Simulation summary

AlGeTaO₆ in P4₂nm, #102 was studied in revPBE0, where its calculated E_g equals 4.51 eV.